Compound, Case, Functional, Remark, Bader charge of the Te atom (defect charge +2) [e], Bader charge of the Te atom (defect charge +1) [e], Bader charge of the Te atom (defect charge -1) [e]
cubic diamond (carbon), Te on a lattice site, DFT-r2SCAN, this charge state isn't settled, 2.12, 1.92, 2.18